Relaxed structures from a DFT study of these cases:
- an O vacancy with added H near the interface of orthorhombic Hf0.5Zr0.5O2(100) on amorphous SiO2
- an O vacancy near the interface of orthorhombic Hf0.5Zr0.5O2(100) on amorphous SiO2

They can include metastable forms and reference structures, such as a clean host or a free molecule. Learned potentials proposed many of the starting structures, and made any amorphous part.

A periodic cell (HHf25O173Si37Zr25, charge -1), relaxed in r2SCAN:
261
Lattice="11.3069 0 0 0.0483 11.343 0 0 0 25.8547" pbc="T T T"
O 11.193 10.261 0.016
O 6.732 1.058 0.158
O 2.88 5.997 0.175
O 4.948 7.636 0.228
O 7.267 8.829 0.245
O 9.309 1.876 0.287
O 0.35 6.77 0.312
O 4.878 4.105 0.402
O 2.45 10.912 0.363
Zr 2.427 1.833 0.954
Zr 9.114 4.115 0.955
Hf 1.097 4.965 0.961
Hf 3.561 9.302 1.082
Zr 11.306 8.6 1.181
Zr 4.652 5.828 1.308
Zr 6.842 10.684 1.276
Hf 10.474 0.602 1.436
Hf 5.912 2.771 1.369
Hf 8.237 7.387 1.395
O 8.807 10.728 1.727
O 4.261 1.578 1.768
O 10.919 3.671 1.824
O 6.608 6.179 1.846
O 1.868 8.431 1.875
O 0.955 1.072 2.44
O 7.697 3.308 2.434
O 2.029 3.402 2.434
O 5.336 10.07 2.408
O 9.924 7.911 2.547
O 8.905 5.595 2.575
O 6.496 1.013 2.744
O 3.216 5.566 2.671
O 4.168 7.902 2.655
O 11.044 10.223 2.671
O 0.707 6.098 2.921
O 5.294 4.018 3.002
O 7.495 8.664 2.954
O 3.035 10.696 2.988
O 9.796 1.609 3.106
Zr 4.614 0.508 3.633
Zr 0.27 2.844 3.618
Zr 2.438 7.307 3.632
Zr 7.066 5.109 3.66
Zr 9.275 9.675 3.717
Hf 7.959 1.812 4.035
Hf 3.432 4.068 4.04
Hf 10.315 6.289 4.016
Hf 5.66 8.579 3.971
Hf 1.293 10.849 3.96
O 3.493 1.982 4.438
O 10.341 4.227 4.529
O 5.826 6.52 4.452
O 1.257 8.764 4.481
O 8.129 11.104 4.525
O 0.518 1.249 4.983
O 9.575 8.075 5.047
O 5.077 10.333 5.03
O 7.307 3.554 5.072
O 2.745 5.8 5.133
O 1.664 3.54 5.242
O 8.47 5.832 5.207
O 10.75 10.326 5.239
O 6.184 1.296 5.314
O 3.956 8.07 5.259
O 4.693 4.249 5.709
O 0.18 6.495 5.709
O 6.968 8.805 5.66
O 2.503 11.072 5.675
O 9.188 2.017 5.783
Zr 2.297 1.796 6.315
Zr 9.099 4.109 6.313
Zr 4.583 6.34 6.31
Zr 0.093 8.586 6.291
Zr 6.853 10.902 6.308
Hf 10.401 0.567 6.499
Hf 8.126 7.432 6.603
Hf 3.669 9.678 6.616
Hf 5.861 2.874 6.685
Hf 1.374 5.114 6.7
O 6.453 6.221 7.1
O 1.942 8.584 7.107
O 8.683 10.791 7.136
O 4.138 1.737 7.173
O 10.897 3.961 7.269
O 0.813 1.086 7.534
O 9.879 7.996 7.649
O 7.637 3.433 7.736
O 3.146 5.668 7.682
O 5.42 10.226 7.678
O 8.842 5.707 7.844
O 11.023 10.221 7.819
O 1.976 3.412 7.949
O 4.278 7.982 7.865
O 6.537 1.156 7.954
O 0.744 6.356 8.284
O 7.502 8.561 8.321
O 3.073 10.829 8.341
O 9.751 1.572 8.384
O 5.239 3.939 8.418
Zr 7.008 5.224 8.937
Zr 2.495 7.451 8.899
Zr 9.193 9.754 8.891
Zr 4.761 0.638 8.969
H 10.062 0.945 9.055
Zr 0.063 3.009 9.101
Hf 1.232 10.865 9.104
Hf 10.24 6.524 9.245
Hf 5.695 8.69 9.326
Hf 3.425 4.012 9.365
Hf 7.845 2.046 9.47
O 1.213 8.838 9.622
O 5.699 6.613 9.683
O 8.303 0.062 10.035
O 0.621 1.265 10.042
O 3.501 1.937 9.959
O 10.749 4.676 10.122
O 2.686 5.812 10.206
O 9.59 8.232 10.251
O 5.098 10.455 10.304
O 10.684 10.491 10.345
O 8.441 5.979 10.378
O 7.129 3.763 10.499
O 3.864 8.198 10.549
O 6.102 1.466 10.6
O 1.645 3.507 10.674
O 7.054 9.013 10.911
O 0.115 6.821 11.011
O 4.609 4.293 11.081
O 2.2 10.849 11.102
Zr 2.154 1.568 11.511
Zr 9.028 4.171 11.456
Zr 4.417 6.377 11.453
Zr 0.189 8.838 11.469
Hf 9.877 0.477 11.679
Zr 6.729 11.005 11.697
Hf 1.053 5.273 11.755
Hf 8.265 7.576 11.851
O 6.367 6.412 12.144
Hf 5.941 3.079 12.155
Hf 3.394 9.578 12.3
O 1.844 8.375 12.359
O 0.221 1.495 12.561
O 10.779 3.948 12.581
O 2.881 5.832 12.749
O 8.438 11.096 12.657
O 3.471 0.939 12.945
O 9.901 8.291 12.871
O 8.786 5.915 13.015
O 10.947 10.456 12.975
O 5.214 10.399 13.137
O 6.083 1.289 13.152
O 4.587 7.756 13.18
O 1.859 3.222 13.289
O 7.456 3.884 13.283
Si 0.249 2.84 13.433
Si 6.095 7.289 13.548
O 7.268 8.355 13.488
O 4.503 3.43 13.603
O 0.687 5.873 13.703
Si 4.795 0.518 13.799
Si 10.32 9.373 14.022
Si 7.835 5.242 14.148
Si 2.173 6.139 14.236
O 2.774 9.915 14.207
Si 3.118 3.525 14.378
O 6.504 6.111 14.628
O 0.304 8.83 14.817
O 11.034 2.63 14.9
O 2.792 4.917 15.117
O 2.466 7.444 15.122
Si 1.892 8.96 15.145
O 9.197 9.642 15.163
O 4.76 0.71 15.423
O 2.844 2.387 15.51
O 8.696 5.025 15.504
O 0.395 0.269 16.007
Si 11.075 1.73 16.232
Si 4.1 1.87 16.373
O 5.054 3.192 16.549
O 9.561 7.372 16.462
O 9.524 1.525 16.65
Si 9.244 8.957 16.643
Si 9.432 5.785 16.73
O 1.828 9.514 16.697
O 10.818 5.001 17.052
Si 0.601 10.457 17.157
O 0.546 2.608 17.348
O 7.509 3.086 17.306
O 10.489 9.676 17.42
O 7.821 9.147 17.456
Si 6.054 3.604 17.748
O 3.69 1.42 17.885
Si 8.692 2.168 17.87
Si 11.085 3.804 18.125
O 8.668 5.601 18.133
O 6.124 5.178 18.155
O 0.944 11.274 18.519
O 8.028 0.967 18.711
O 9.728 3.101 18.714
Si 7.099 8.917 18.916
Si 7.364 5.819 19.02
O 5.583 2.772 19.054
O 5.481 9.061 19.191
Si 4.279 1.863 19.345
O 0.669 4.328 19.341
O 7.33 7.387 19.341
O 1.277 6.906 19.697
O 7.808 9.963 19.929
Si 8.453 0.074 19.984
Si 0.329 10.946 19.975
O 10.084 11.285 20.019
O 4.747 0.547 20.135
O 0.525 9.367 20.142
O 3.314 2.664 20.393
O 7.492 5.052 20.431
Si 1.17 5.435 20.372
O 3.084 8.742 20.402
Si 1.553 8.235 20.591
Si 4.693 8.795 20.608
O 2.642 5.101 20.917
O 0.979 0.453 21.14
O 5.09 4.375 21.208
O 8.021 0.871 21.297
Si 3.58 3.911 21.431
O 5.182 7.44 21.355
Si 4.7 0.167 21.714
Si 6.595 4.615 21.699
O 0.196 5.512 21.668
O 5.069 9.938 21.698
O 1.117 7.916 22.122
O 3.267 0.431 22.347
O 7.224 3.25 22.267
Si 7.253 1.655 22.444
Si 1.696 0.663 22.557
O 5.761 1.047 22.557
O 6.515 5.772 22.834
Si 0.477 6.6 22.845
Si 5.466 7.012 22.897
O 3.386 3.671 23.027
O 1.401 2.143 23.143
O 4.097 6.653 23.66
O 10.417 6.761 23.683
O 6.166 8.217 23.746
O 1.241 10.924 23.663
O 8.103 1.397 23.798
O 1.63 6.173 23.874
Si 2.516 2.85 24.133
Si 2.836 6.93 24.679
O 3.312 1.721 24.951
O 2.665 8.462 25.158
Si 7.93 1.899 25.298
Si 10.199 6.434 25.273
Si 5.879 8.668 25.257
Si 1.144 11.097 25.254
O 1.881 3.581 25.487
O 10.691 4.786 25.526
O 7.438 3.402 25.646
O 5.208 10.095 25.636
O 0.594 1.222 25.772
O 8.646 5.89 25.808
O 9.691 7.98 25.851

A periodic cell (HHf25O173Si37Zr25, charge +3), relaxed in HSE06:
261
Lattice="11.3069 0 0 0.0483 11.343 0 0 0 25.8547" pbc="T T T"
O 9.668 7.894 0.01
O 2.849 5.926 0.138
O 11.205 10.172 0.077
O 6.741 0.959 0.186
O 4.938 7.58 0.216
O 9.305 1.77 0.29
O 0.318 6.684 0.315
O 7.25 8.758 0.258
O 4.882 4.023 0.43
O 2.449 10.847 0.389
Zr 2.421 1.735 0.933
Zr 9.118 4.009 0.919
Hf 1.073 4.871 0.917
Hf 3.54 9.199 1.028
Zr 4.629 5.763 1.238
Zr 11.276 8.49 1.19
Zr 6.827 10.592 1.288
Hf 10.459 0.492 1.44
Hf 5.92 2.67 1.356
Hf 8.21 7.293 1.374
O 4.245 1.504 1.808
O 10.909 3.609 1.848
O 8.788 10.634 1.781
O 6.567 6.097 1.867
O 1.839 8.379 1.907
O 7.695 3.219 2.428
O 5.318 10.009 2.442
O 0.923 0.975 2.486
O 2.023 3.296 2.452
O 9.889 7.817 2.547
O 3.235 5.489 2.645
O 8.88 5.496 2.565
O 4.153 7.827 2.639
O 6.501 0.914 2.758
O 11.007 10.121 2.751
O 0.717 6.047 2.927
O 5.305 3.891 3.041
O 7.479 8.591 2.963
O 9.797 1.525 3.123
O 3.005 10.652 3.098
Zr 4.593 0.422 3.605
Zr 0.266 2.72 3.598
Zr 7.052 4.989 3.606
Zr 2.42 7.228 3.572
Zr 9.24 9.568 3.714
Hf 5.628 8.499 3.941
Hf 7.968 1.704 4.009
Hf 3.426 3.96 3.976
Hf 10.301 6.171 3.962
Hf 1.245 10.775 4.009
O 3.506 1.879 4.508
O 10.353 4.118 4.526
O 5.846 6.443 4.477
O 1.25 8.68 4.528
O 8.135 11.001 4.593
O 9.585 7.954 5.024
O 0.504 1.165 5.081
O 7.317 3.431 5.05
O 2.769 5.711 5.1
O 5.063 10.249 5.071
O 1.679 3.441 5.222
O 8.474 5.681 5.175
O 3.937 7.993 5.249
O 6.176 1.187 5.316
O 10.713 10.238 5.428
O 6.987 8.736 5.646
O 4.672 4.152 5.72
O 0.185 6.412 5.699
O 9.188 1.886 5.816
O 2.457 10.986 5.773
Zr 9.133 3.949 6.249
Zr 4.601 6.236 6.214
Zr 0.096 8.456 6.245
Zr 6.842 10.793 6.237
Zr 2.297 1.691 6.277
Hf 8.12 7.276 6.485
Hf 5.848 2.773 6.606
Hf 1.406 5.025 6.598
Hf 3.647 9.591 6.6
Hf 10.371 0.498 6.713
O 6.443 6.074 7.082
O 4.134 1.605 7.229
O 10.972 3.907 7.189
O 1.911 8.505 7.164
O 8.59 10.8 7.347
O 9.86 7.889 7.618
O 0.829 1.058 7.675
O 7.613 3.326 7.67
O 3.18 5.567 7.677
O 5.428 10.133 7.727
O 8.82 5.559 7.794
O 4.3 7.874 7.804
O 6.491 1.065 7.926
O 2.035 3.328 7.91
O 7.495 8.332 8.21
O 10.922 10.214 8.162
O 0.793 6.203 8.286
O 5.308 3.859 8.443
O 9.762 1.75 8.534
O 3.076 10.667 8.457
Zr 2.519 7.361 8.832
Zr 0.212 2.825 8.896
Zr 7.002 5.102 8.86
Zr 9.046 9.53 8.885
Zr 4.713 0.529 8.961
Hf 10.261 6.309 9.085
Hf 7.842 1.837 9.225
Hf 5.686 8.56 9.178
Hf 3.486 4.009 9.254
Hf 1.229 10.688 9.324
O 5.75 6.511 9.655
O 1.307 8.657 9.757
O 3.604 1.982 9.901
O 10.311 4.213 9.889
O 0.555 1.187 10.224
O 2.803 5.766 10.245
O 9.813 8.083 10.175
O 8.442 5.97 10.345
O 8.63 0.109 10.37
O 7.547 3.544 10.357
O 3.952 8.111 10.427
O 6.237 1.135 10.461
O 7.475 9.197 10.466
O 5.202 10.222 10.474
O 1.696 3.477 10.585
O 0.099 6.39 10.883
O 11.212 10.233 11.037
O 4.733 4.327 11.132
O 2.593 11.08 11.1
Zr 4.503 6.438 11.432
Zr 2.366 1.669 11.505
Hf 10.296 0.56 11.59
Zr 9.084 4.357 11.552
Hf 8.355 7.659 11.608
Zr 0.307 8.31 11.649
Zr 6.797 10.861 11.567
Hf 1.371 5.189 11.773
O 9.087 2.267 12.133
O 6.473 6.754 12.055
Hf 3.592 9.639 12.188
O 2.099 8.388 12.266
O 10.975 4.04 12.466
Hf 5.677 3.288 12.552
O 0.549 1.514 12.716
O 4.027 1.702 12.799
H 8.421 2.033 12.8
O 3.03 5.964 12.831
O 9.808 8.495 12.768
O 8.898 6.019 12.915
O 7.215 8.947 12.971
O 4.673 8.007 13.112
O 5.244 10.717 13.068
O 6.474 1.472 13.219
O 9.559 11.029 13.174
O 1.933 3.534 13.327
O 7.299 4.256 13.305
Si 0.357 2.947 13.432
O 0.71 6.369 13.392
Si 6.228 7.742 13.382
Si 5.056 0.822 13.778
Si 9.964 9.656 13.93
O 2.782 10.302 13.935
O 4.534 4 13.952
Si 7.893 5.56 14.148
O 0.27 9.485 14.141
Si 2.122 6.518 14.155
O 6.803 6.743 14.528
Si 3.045 3.926 14.575
O 11.011 2.854 14.842
Si 1.783 9.42 14.837
O 2.326 7.887 14.921
O 2.491 5.303 15.188
O 9.022 9.453 15.199
O 4.793 1.02 15.357
O 8.68 5.234 15.496
O 2.831 2.676 15.561
O 0.158 0.452 15.926
Si 10.925 1.934 16.172
Si 4.085 2.088 16.411
O 1.63 9.802 16.401
O 9.363 1.831 16.521
O 9.684 7.411 16.607
O 4.996 3.412 16.659
Si 9.187 8.94 16.737
Si 9.408 5.846 16.838
O 10.752 5.012 17.12
Si 0.453 10.666 17.082
O 0.473 2.67 17.313
O 10.394 9.823 17.347
O 7.429 3.228 17.424
O 7.772 9.073 17.529
O 3.661 1.506 17.855
Si 8.623 2.276 17.888
Si 5.986 3.73 17.903
Si 11.051 3.818 18.188
O 8.568 5.654 18.172
O 6.046 5.286 18.346
O 0.804 0.033 18.47
O 8.074 0.967 18.63
O 9.697 3.121 18.766
Si 7.06 8.914 19.01
O 5.526 2.781 19.117
Si 7.34 5.876 19.173
O 5.435 8.977 19.195
Si 4.217 1.87 19.364
O 0.694 4.279 19.367
O 7.392 7.433 19.536
O 1.252 6.853 19.676
O 7.702 10.059 19.94
Si 0.299 10.921 19.934
Si 8.437 0.121 19.959
O 0.542 9.342 19.956
O 10.051 11.219 20.034
O 4.639 0.513 20.098
O 3.265 2.662 20.418
Si 1.169 5.404 20.391
O 3.035 8.679 20.415
O 7.492 5.029 20.529
Si 1.493 8.204 20.537
Si 4.636 8.735 20.609
O 2.635 5.097 20.96
O 0.973 0.34 21.143
O 8.041 1.007 21.221
O 5.078 4.329 21.29
O 5.139 7.392 21.364
Si 3.556 3.893 21.465
Si 4.665 0.124 21.677
O 0.164 5.483 21.659
O 5.024 9.898 21.667
Si 6.579 4.586 21.788
O 0.962 7.937 22.053
O 3.256 0.389 22.371
Si 7.238 1.636 22.433
O 7.196 3.239 22.397
O 5.761 0.995 22.479
Si 1.678 0.567 22.56
Si 0.402 6.604 22.803
O 6.487 5.762 22.897
Si 5.437 6.992 22.9
O 3.321 3.623 23.052
O 1.365 2.033 23.175
O 4.072 6.638 23.673
O 10.359 6.698 23.682
O 6.133 8.211 23.735
O 1.239 10.83 23.687
O 8.065 1.283 23.789
O 1.575 6.216 23.832
Si 2.481 2.762 24.127
Si 2.796 6.884 24.651
O 3.299 1.663 24.977
O 2.636 8.403 25.191
Si 5.872 8.619 25.248
Si 7.928 1.788 25.284
Si 10.171 6.353 25.259
Si 1.141 11.007 25.268
O 1.849 3.48 25.5
O 10.671 4.702 25.519
O 7.441 3.29 25.658
O 5.203 10.031 25.68
O 0.588 1.123 25.812
O 8.634 5.797 25.822

A periodic cell (HHf25O173Si37Zr25, charge +2, net moment 1 μB), relaxed in HSE06:
261
Lattice="11.3069 0 0 0.0483 11.343 0 0 0 25.8547" pbc="T T T"
O 9.674 7.902 0.018
O 2.861 5.931 0.148
O 11.204 10.181 0.079
O 6.745 0.968 0.208
O 4.946 7.583 0.227
O 9.307 1.785 0.289
O 0.329 6.698 0.326
O 7.258 8.77 0.257
O 4.888 4.035 0.434
O 2.449 10.852 0.389
Zr 2.416 1.747 0.95
Zr 9.119 4.022 0.939
Hf 1.082 4.887 0.947
Hf 3.542 9.209 1.041
Zr 11.277 8.505 1.203
Zr 4.635 5.768 1.264
Zr 6.83 10.595 1.307
Hf 5.917 2.683 1.375
Hf 8.212 7.306 1.385
Hf 10.458 0.511 1.452
O 4.241 1.518 1.811
O 8.791 10.655 1.781
O 10.91 3.62 1.859
O 6.575 6.113 1.876
O 1.841 8.387 1.906
O 7.693 3.229 2.442
O 5.304 10.014 2.437
O 0.923 0.99 2.489
O 2.022 3.306 2.462
O 3.216 5.499 2.647
O 8.882 5.51 2.577
O 4.147 7.833 2.648
O 9.887 7.831 2.555
O 6.485 0.926 2.786
O 11.009 10.137 2.75
O 0.712 6.062 2.935
O 7.475 8.625 2.95
O 5.302 3.926 3.034
O 9.794 1.54 3.13
O 2.998 10.665 3.089
Zr 4.578 0.425 3.619
Zr 0.264 2.736 3.621
Zr 7.057 5.005 3.627
Zr 2.415 7.245 3.593
Zr 9.245 9.587 3.725
Hf 5.628 8.513 3.947
Hf 7.964 1.714 4.036
Hf 3.429 3.98 3.993
Hf 10.302 6.19 3.985
Hf 1.24 10.792 4.023
O 3.524 1.902 4.511
O 10.355 4.139 4.539
O 5.844 6.458 4.473
O 1.25 8.7 4.532
O 8.14 11.012 4.587
O 9.585 7.979 5.032
O 0.511 1.184 5.081
O 7.316 3.451 5.065
O 2.774 5.728 5.103
O 5.069 10.264 5.065
O 1.686 3.457 5.227
O 8.478 5.704 5.189
O 3.943 8.009 5.258
O 6.219 1.192 5.382
O 10.726 10.264 5.42
O 6.991 8.746 5.63
O 4.69 4.171 5.72
O 0.195 6.441 5.702
O 9.197 1.909 5.819
O 2.474 11.01 5.764
Zr 4.606 6.26 6.23
Zr 2.315 1.709 6.299
Zr 9.12 3.964 6.276
Zr 0.091 8.49 6.276
Zr 6.859 10.781 6.267
Hf 8.13 7.306 6.507
Hf 5.838 2.786 6.648
Hf 1.402 5.046 6.606
Hf 3.657 9.618 6.618
Hf 10.364 0.514 6.727
O 6.448 6.114 7.081
O 4.147 1.637 7.231
O 10.963 3.943 7.193
O 1.919 8.527 7.164
O 8.617 10.799 7.312
O 9.866 7.885 7.615
O 0.828 1.07 7.673
O 7.612 3.337 7.712
O 3.181 5.588 7.669
O 5.424 10.164 7.718
O 8.804 5.582 7.804
O 4.311 7.904 7.823
O 2.02 3.344 7.898
O 6.505 1.073 8.054
O 10.933 10.208 8.139
O 7.49 8.415 8.196
O 0.801 6.221 8.294
O 5.296 3.901 8.427
O 3.078 10.701 8.444
O 9.75 1.784 8.539
Zr 2.545 7.373 8.836
Zr 0.197 2.842 8.902
Zr 6.988 5.14 8.867
Zr 9.03 9.576 8.933
Zr 4.735 0.536 9.051
Hf 10.262 6.32 9.088
Hf 5.699 8.635 9.225
Hf 7.827 1.875 9.328
Hf 3.473 4.016 9.255
Hf 1.242 10.702 9.301
O 5.764 6.551 9.65
O 1.326 8.668 9.745
O 3.565 1.985 9.898
O 10.287 4.218 9.882
O 8.645 0.06 10.231
O 0.543 1.181 10.21
O 2.791 5.78 10.228
O 9.818 8.09 10.159
O 8.458 5.982 10.35
O 7.449 3.632 10.423
O 5.207 10.331 10.408
O 3.979 8.129 10.462
O 7.468 9.137 10.522
O 1.667 3.476 10.567
O 6.193 1.383 10.658
O 0.079 6.389 10.911
O 11.181 10.225 10.986
O 4.705 4.306 11.051
O 2.563 11.049 11.098
Zr 4.526 6.398 11.421
Hf 10.269 0.544 11.523
Zr 2.349 1.644 11.51
Zr 9.073 4.388 11.575
Hf 8.351 7.647 11.623
Zr 0.317 8.331 11.607
Hf 1.362 5.173 11.77
Zr 6.879 10.856 11.777
O 9.029 2.235 11.953
O 6.483 6.689 12.057
Hf 5.814 3.077 12.239
Hf 3.625 9.619 12.185
O 2.086 8.371 12.276
O 10.957 3.997 12.471
O 0.504 1.479 12.705
H 8.413 1.987 12.663
O 4.01 1.577 12.751
O 3.039 5.938 12.786
O 9.839 8.458 12.764
O 8.885 5.994 12.949
O 4.676 7.945 13.117
O 7.258 8.822 13.086
O 9.469 10.979 13.085
O 7.364 4.138 13.197
O 5.207 10.646 13.152
O 6.467 1.39 13.314
O 1.958 3.478 13.267
Si 0.376 2.919 13.425
Si 6.222 7.64 13.406
O 0.74 6.218 13.464
O 4.629 3.837 13.74
Si 5.024 0.778 13.812
Si 9.945 9.647 13.896
O 2.769 10.254 13.933
Si 7.851 5.441 14.119
O 0.25 9.517 14.131
Si 2.173 6.445 14.155
Si 3.185 3.859 14.439
O 6.723 6.572 14.532
O 11.053 2.828 14.849
Si 1.765 9.374 14.817
O 2.289 7.832 14.918
O 2.693 5.239 15.125
O 9.03 9.493 15.194
O 4.761 0.964 15.396
O 2.867 2.658 15.477
O 8.648 5.137 15.477
O 0.147 0.429 15.951
Si 10.941 1.922 16.183
Si 4.07 2.079 16.392
O 1.615 9.755 16.388
O 9.374 1.839 16.529
O 9.628 7.377 16.52
O 4.996 3.398 16.631
Si 9.18 8.918 16.706
Si 9.376 5.811 16.785
O 10.735 5.003 17.096
Si 0.449 10.621 17.08
O 0.479 2.663 17.331
O 7.423 3.227 17.429
O 10.398 9.762 17.356
O 7.769 9.059 17.511
O 3.616 1.543 17.85
Si 8.623 2.283 17.889
Si 5.971 3.728 17.879
O 8.555 5.658 18.14
Si 11.045 3.826 18.179
O 6.031 5.287 18.319
O 0.862 11.329 18.468
O 8.066 0.981 18.64
O 9.693 3.133 18.769
Si 7.06 8.91 18.991
O 5.5 2.796 19.103
Si 7.329 5.873 19.142
O 5.436 8.985 19.19
Si 4.189 1.889 19.352
O 0.681 4.308 19.357
O 7.381 7.427 19.52
O 1.256 6.871 19.689
O 7.712 10.052 19.92
Si 0.298 10.923 19.94
Si 8.435 0.121 19.957
O 0.524 9.344 20.012
O 10.052 11.236 20.018
O 4.614 0.528 20.082
O 3.249 2.672 20.426
Si 1.166 5.418 20.393
O 3.038 8.7 20.418
O 7.48 5.027 20.499
Si 1.5 8.213 20.561
Si 4.641 8.752 20.608
O 2.632 5.106 20.96
O 0.961 0.364 21.143
O 8.038 0.979 21.239
O 5.072 4.331 21.294
O 5.137 7.412 21.369
Si 3.548 3.901 21.474
Si 4.653 0.145 21.663
O 0.166 5.491 21.666
O 5.034 9.922 21.655
Si 6.579 4.593 21.77
O 0.993 7.931 22.08
O 3.245 0.393 22.364
Si 7.232 1.644 22.432
O 7.21 3.247 22.371
O 5.743 1.028 22.46
Si 1.67 0.583 22.564
Si 0.417 6.6 22.822
O 6.498 5.773 22.876
Si 5.442 6.999 22.902
O 3.314 3.633 23.06
O 1.361 2.049 23.178
O 4.081 6.632 23.675
O 10.374 6.701 23.695
O 6.134 8.216 23.741
O 1.231 10.847 23.69
O 8.041 1.299 23.799
O 1.59 6.202 23.845
Si 2.474 2.774 24.142
Si 2.809 6.883 24.663
O 3.291 1.668 24.98
O 2.651 8.405 25.189
Si 7.922 1.802 25.299
Si 10.181 6.361 25.276
Si 5.874 8.625 25.257
Si 1.139 11.019 25.274
O 1.849 3.493 25.514
O 10.678 4.715 25.539
O 7.438 3.303 25.671
O 5.205 10.038 25.682
O 0.587 1.135 25.816
O 8.639 5.806 25.831
